{"formula": "Mg7PdC4", "sg": "Immm", "case": "close pair", "xc": "PBEsol", "defect–defect interaction energy (negative if attractive) [eV]": -0.387}
{"formula": "Mg2SiO4", "sg": "Cmc21", "case": "As substituting for Si, 1 in 6", "xc": "MVS", "total spin moment ms of the cell [Bohr magnetons]": 1, "maximum spin magnetic moment on a single atom [Bohr magnetons]": 0.310}
{"formula": "Li3VS3Se", "sg": "R3m", "xc": "HSEsol", "median energy of optical excitations [eV]": 5.877}
{"formula": "LaYAgZn", "sg": "F-43m", "case": "Li substituting for Ag, 1 in 8", "xc": "BEEF-vdW", "density of electronic states g(E) within roughly 0.4 eV on either side of the Fermi level [states/eV per atom]": 1.067}
{"formula": "(0 1 0) Ca2MnO4 surface", "sg": "Pbam", "case": "thickness t = 4.6 Å", "xc": "PBEsol+DMFT", "largest paramagnetic-state d-shell local moment at long times [Bohr magnetons]": 3.014, "largest instantaneous d-shell magnetic moment [Bohr magnetons]": 3.210}
{"formula": "YIrGa", "sg": "Pnma", "case": "(001) surface, 11.5 Å film", "xc": "LDA", "remark": "doubtful: it includes the strain energy of another functional's geometry", "E_surf [J m⁻²]": 1.90}
{"formula": "ordered Zr0.5Ti1.5Ru", "sg": "P4/mmm", "case": "point defect Mg_Ti (13-fold site), on 1 of 12 sublattice sites", "xc": "PBEsol", "substitution energy [eV]": 0.94}
{"formula": "(1 0 0) LaCoN3 surface", "sg": "P-1", "case": "thickness t = 8.1 Å", "xc": "PBEsol", "valence band maximum below the vacuum level [eV]": 2.90}
{"formula": "Sn3GeS6SeTe", "sg": "Cm", "xc": "PBEsol", "mean atomic volume [Å³/atom]": 23.6}
{"formula": "Ca5As3", "sg": "P6_3/mcm", "case": "point defect Na_Ca (14-fold site), on 1 of 20 sublattice sites", "xc": "vdW-DF-cx", "density of electronic states g(E) within roughly 0.4 eV on either side of the Fermi level [states/eV per atom]": 0.230}
{"formula": "CoRu2PtNi3", "sg": "Imm2", "xc": "PBEsol", "density of electronic states g(E) within roughly 0.4 eV on either side of the Fermi level [states/eV per atom]": 1.401, "electron spin polarization in an energy window around EF [%]": -3.87, "maximum spin magnetic moment on a single atom [Bohr magnetons]": 1.087, "enthalpy of mixing ΔH_mix from the Imm2 end members CoPt3Ni3 and CoRu3Ni3 [meV per atom]": 17.13}
{"formula": "InGeS3", "sg": "P-31m", "case": "sheet, 1 layer", "xc": "PBEsol+D3(BJ)", "computed band-gap energy [eV]": 1.89}